{"formula": "CH2C(O)CHCC + O → CHC(O)CHCC + OH reaction with all species adsorbed on Rh(100)", "xc": "rev-vdW-DF2", "remark": "not checked against measurements", "ΔE of reaction with adsorbates at infinite separation [eV]": 0.34}
{"formula": "elementary step Al(CH2CHCH2)I* + * → Al(CH2CHCH2)* + I* on NiAl(100) with Al termination", "xc": "optB88-vdW//rev-vdW-DF2", "remark": "this method puts whole depositions too far uphill", "ΔE of reaction with adsorbates at infinite separation [eV]": -0.23}
{"formula": "CH2 + O → CH + OH reaction with all species adsorbed on Ir(100)", "xc": "rev-vdW-DF2", "remark": "not checked against measurements", "ΔE of reaction with adsorbates at infinite separation [eV]": -0.83}
{"formula": "the reaction CH3OH* → CH3* + OH* on Al-terminated Ni2Al3(10-11)", "xc": "RPBE//rev-vdW-DF2", "remark": "not checked against measurements", "ΔE of reaction with adsorbates at infinite separation [eV]": -2.25}
{"formula": "elementary step RuF* + H* ⟶ Ru* + HF* on Al/Ru-terminated RuAl(110)", "xc": "rev-vdW-DF2", "remark": "this method puts whole depositions too far uphill", "ΔE of reaction with adsorbates at infinite separation [eV]": 1.49}
{"formula": "surface dissociation step SiClF3* + * → SiF3* + Cl* on Co/Si-terminated CoSi2(110)", "xc": "r2SCAN+rVV10//rev-vdW-DF2", "remark": "not checked against measurements", "ΔE of reaction with adsorbates at infinite separation [eV]": -0.91}
{"formula": "surface step Al(CH3)2Cl2* → Al(CH3)Cl2* + CH3* on Al-terminated ZrAl3(110) with the D0₂₃ structure", "xc": "RPBE//rev-vdW-DF2", "remark": "this method puts whole depositions too far uphill", "ΔE of reaction with adsorbates at infinite separation [eV]": -0.28}
{"formula": "dimer-reconstructed Si(100)-(2×1) surface with each dimer atom capped by one I", "case": "etch step (*Si)2(*SiI)SiI + Br(g) → (*Si)2SiIBr + *SiI• (Br• breaking the Si-Si dimer bond), surface area of 1.18 nm² per cell", "xc": "r2SCAN+rVV10", "remark": "not checked against measurements; a ligand bridges two atoms, which the equation doesn't show; includes the strain of a crowded layer; without the halogen atom's spin-orbit coupling", "reaction energy from the separated reactants to the product [eV]": 0.23}
{"formula": "dissociation of adsorbed N2O into adsorbed N2 and O on Ru(0001) with 1.3 preadsorbed ethylbenzene molecules per nm²", "case": "1.59 nm² cell, PhEt: ethylbenzene", "xc": "rev-vdW-DF2", "remark": "not checked against measurements", "ΔE of reaction with adsorbates at infinite separation [eV]": -2.63}
{"formula": "(10-10) surface of β-Si3N4 terminated by NH2 (4.5 nm⁻²) and NH (4.5 nm⁻²)", "case": "etch step (*N)SiF3 + H2O(g) → *NH + SiF3(OH)(g) (H2O breaking the last Si-N back bond; once the site has reacted with 2 HF; the site also has a dative bond to *NH2), simulation cell of 1.32 nm²", "xc": "HSE06-D3(BJ)//r2SCAN+rVV10 with a ωB97M-V cluster correction", "remark": "not checked against measurements; the by-product is still bonded", "ΔE_rxn from isolated reactants to adsorbed products (before desorption) [eV]": -1.07, "desorption energy E_des of the volatile product [eV]": 1.09}
{"formula": "Ge(110) with a full layer of H, one on each top Ge atom", "case": "etch step (*Ge)(*GeH)2GeBr + Br2(g) → (*Ge)(*GeH)GeBr2 + *GeHBr (Br2 breaking the Ge-Ge chain bond), surface area of 1.36 nm² per cell", "xc": "RPBE//r2SCAN+rVV10", "remark": "not checked against measurements", "ΔE (separated reactants → product, best site) [eV]": 0.78}
{"formula": "CH3OH(a) → CH3(a) + OH(a) on Mo(110) precovered with 12.5 × 10¹⁴ CO/cm²", "case": "in-plane cell area 1.12 nm²", "xc": "optB88-vdW//rev-vdW-DF2", "remark": "not checked against measurements", "ΔE of reaction with adsorbates at infinite separation [eV]": -0.39}
{"formula": "reaction Ti(CH2)* → Ti* + CH2* on Si/Ti-terminated C54-TiSi2(131) (axes a < b < c)", "xc": "r2SCAN+rVV10//rev-vdW-DF2", "remark": "this method puts whole depositions too far uphill", "ΔE of reaction with adsorbates at infinite separation [eV]": -0.05}
{"formula": "surface dissociation step Hf(NH3)I2* + * → Hf(NH2)I2* + H* on Hf/N-terminated HfN(100)", "xc": "RPBE//rev-vdW-DF2", "remark": "this method puts whole depositions too far uphill", "ΔE of reaction with adsorbates at infinite separation [eV]": -1.10}
{"formula": "reaction Cu(cod)* → Cu(cyclo[CH2CH2CHCHCH2CHCHCH])* + H* on Al/Cu-terminated θ-CuAl2(101)", "case": "cod: 1,5-cyclooctadiene", "xc": "RPBE//rev-vdW-DF2", "remark": "this method puts whole depositions too far uphill", "ΔE of reaction with adsorbates at infinite separation [eV]": 0.27}
{"formula": "otherwise uncovered (110) surface of InAs", "case": "reaction Cl* + H* → HCl(g) (recombinative desorption) at two top atoms that face each other across a trough (In-Cl and As-H), A = 1.57 nm² per surface cell", "xc": "ωB97M-V//r2SCAN+rVV10", "remark": "not checked against measurements", "reaction energy ΔEr to the isolated products [eV]": 1.05, "reaction energy with products still adsorbed [eV]": 0.63, "desorption energy E_des (gaseous product) [eV]": 0.43}
{"formula": "hydrogenated amorphous silicon, with 10% H (modelled as H12Si108)", "case": "reaction Si-Si + HBr → Si-Br + H-Si of one molecule with one Si-Si bond, at one 2.43 Å bond picked for a low transition state, with the attacked Si bonded to 4 Si, and the leaving Si to 4 Si at angles of 94°, 104° and 126° to the bond", "xc": "r2SCAN on r2SCAN+rVV10 geometries", "remark": "the same calculation in r2SCAN+rVV10 missed its lab check on reaction energies; a learned potential made the glass; other bonds change too; some cells of the glass have a lower form", "reaction energy ΔE referenced to the isolated molecule and the bare glass, negative if favorable [eV]": -0.20}
{"formula": "the reaction Mo(NH3)(PF3)4* → Mo(NH2)(PF3)4* + H* on Mo/N-terminated β-Mo2N(001)", "xc": "RPBE//rev-vdW-DF2", "remark": "this method puts whole depositions too far uphill", "ΔE of reaction with adsorbates at infinite separation [eV]": -0.99}
{"formula": "the reaction SiH3CH3* → CH3* + SiH3* on Si-terminated tetragonal MoSi2(112) precovered with 2.4 (CH3)3CN per nm²", "case": "1.65 nm² cell", "xc": "r2SCAN+rVV10//rev-vdW-DF2", "remark": "not checked against measurements", "ΔE of reaction with adsorbates at infinite separation [eV]": -0.61}
{"formula": "*Si3H8 → *SiH3SiH2 + *SiH3 on CoSi(100) (Co/Si-terminated, Si precoverage 13.7 nm⁻²)", "case": "in-plane cell area 1.17 nm²", "xc": "optB88-vdW//rev-vdW-DF2", "remark": "not checked against measurements", "ΔE of reaction with adsorbates at infinite separation [eV]": -1.26}
{"formula": "the reaction Ti(CH3CH(CH3)O)4* + H* → Ti(CH3CH(CH3)O)3* + CH3CH(CH3)OH* on Si/Ti-terminated Ti5Si3(0001)", "xc": "r2SCAN+rVV10//rev-vdW-DF2", "remark": "this method puts whole depositions too far uphill; run without spin, with rev-vdW-DF2's change with spin added; the program warned about an electronic state", "ΔE of reaction with adsorbates at infinite separation [eV]": 1.43}
{"formula": "CH2C(OH)CHCO* → CH2C(O)CHCO* + H* on Pt(111)", "xc": "rev-vdW-DF2", "remark": "not checked against measurements", "ΔE of reaction with adsorbates at infinite separation [eV]": 0.18}
{"formula": "hydroxyl-terminated β-Ga2O3(010), 5.8 terminal OH and 5.8 bridging OH per nm²", "case": "reaction O-H* + O-Ga(NMe2)2* → (O)2Ga(NMe2)* + HNMe2 (later ligand exchange; following O-H* + Ga(NMe2)3 → O-Ga(NMe2)2* + HNMe2; the grafted Ga is bonded to one O and one OH of the surface), A = 1.37 nm² per surface cell", "xc": "HSE06-D3(BJ)//r2SCAN+rVV10", "remark": "not checked against measurements; other bonds change too", "reaction energy ΔEr to the isolated products [eV]": 0.86, "reaction energy with products still adsorbed [eV]": 0.21, "desorption energy E_des (gaseous product) [eV]": 0.65}
{"formula": "CCOH(ads) → CCO(ads) + H(ads) on Al/Cu-terminated η2-CuAl(001) in the b < c < a axis setting", "xc": "RPBE//rev-vdW-DF2", "remark": "not checked against measurements", "ΔE of reaction with adsorbates at infinite separation [eV]": -0.85}
{"formula": "Br* + SiH4* → HBr* + SiH3* on Si-terminated Mo5Si3(110)", "xc": "r2SCAN+rVV10//rev-vdW-DF2", "remark": "not checked against measurements", "ΔE of reaction with adsorbates at infinite separation [eV]": 1.43}
{"formula": "Al3O3N with an amorphous structure", "case": "reaction Al-O + NH3 → Al-NH2 + H-O of one molecule with one Al-O bond, at one 1.78 Å bond picked for a low transition state and for a low product, with the attacked Al bonded to 4 O and 1 N, and the leaving O to 3 Al at angles of 131° and 134° to the bond", "xc": "PBE0-D3(BJ) on r2SCAN+rVV10 geometries", "remark": "the same calculation in r2SCAN+rVV10 missed its lab check on reaction energies; a learned potential made the glass; other bonds change too; the search is unsure in glasses with a metal; the attacked bond doesn't fully break", "reaction energy ΔE referenced to the isolated molecule and the bare glass, negative if favorable [eV]": -0.13}
{"formula": "Si0.5Ge0.5(100)-(2×1) slab with every dimer atom bonded to a single F", "case": "etch step (*Si)SiF3 + *Ge-F → *Si + *Ge + SiF4(g) (SiF4 leaving, with a neighbour's F; once the site has reacted with 2 F2), one Si at the site starts with bonds of 1.56, 1.59 and 1.60 Å to F and 2.34 Å to another Si, simulation cell of 1.22 nm²", "xc": "rev-vdW-DF2//r2SCAN+rVV10", "remark": "not checked against measurements; one random arrangement of the alloy; the atom is taken from another neighbour than the equation's", "reaction energy to the separated products, at the best site found [eV]": -0.24}
{"formula": "α-cristobalite SiO2(101) with 4.9 single silanols per nm²", "case": "reaction O-BMe2* + O3 → O-BMe(OOOMe)* (oxidant's insertion; following O-H* + BMe3 → O-BMe2* + CH4; the grafted B is bonded to one O of the surface), 1.63 nm² cell", "xc": "r2SCAN+rVV10", "remark": "not checked against measurements; other bonds change too", "reaction energy relative to the separated reactants [eV]": -3.30}
{"formula": "reaction HCl* → Cl* + H* on Si-terminated IrSi(011) (axes b < a < c) precovered with 10.2 P per nm²", "case": "in-plane cell area 1.57 nm²", "xc": "r2SCAN+rVV10//rev-vdW-DF2", "remark": "not checked against measurements; the surface itself rearranges; the layer rearranges into a higher form than its reference, and a lower one may exist; an adsorbed state may be short-lived", "ΔE of reaction with adsorbates at infinite separation [eV]": -0.23}
{"formula": "SiBr3Cl* → SiBr2Cl* + Br* on the Sc/Si-terminated ScSi(010) surface (lattice constants c < a < b)", "xc": "RPBE//rev-vdW-DF2", "remark": "not checked against measurements", "ΔE of reaction with adsorbates at infinite separation [eV]": -1.46}
{"formula": "hydrogen-free silicon oxycarbide glass with 9 atomic percent carbon (simulated as Si42C10O64)", "case": "reaction Si-O + H2S → Si-SH + H-O of one molecule with one Si-O bond, one bond selected for low ETS, r = 1.68 Å, θ(Si–O–Si) = 125°, nearest neighbors of attacked Si: 3 O and 1 C, of leaving O: 2 Si", "xc": "r2SCAN on r2SCAN+rVV10 geometries", "remark": "the same calculation in r2SCAN+rVV10 missed its lab check on reaction energies; the glass is a bond-switching model", "reaction energy ΔE referenced to the isolated molecule and the bare glass, negative if favorable [eV]": -0.46}
{"formula": "AlN(10-10) (clean surface)", "case": "reaction Si2H6(g) → SiH3* + SiH3* (dissociative adsorption; SiH3 goes to the N atom and SiH3 to the Al atom) at two top atoms that face each other across a trough (bare Al and bare N), in-plane supercell area of 1.23 nm²", "xc": "HSE06-D3(BJ)//r2SCAN+rVV10", "remark": "not checked against measurements; other bonds change too; the product isn't quite the equation's", "reaction energy relative to the separated reactants [eV]": -2.45}